DFT results

HSE06 hybrid DFT predicts that a Cr substitutional on Ti in corundum-type Ti₂O₃ (space group R3̄c, rhombohedral) (25% Cr doping) has a total magnetization of the cell of 2 μ_B and a maximum local spin moment of 2.550 μ_B. r2SCAN meta-GGA gives the tetragonal InSn₃ (100) surface (space group I4/mmm, tetragonal) (9.3 Å slab) a density of states N(E) averaged over approximately EF ± 0.2 eV of 0.472 states/eV per atom.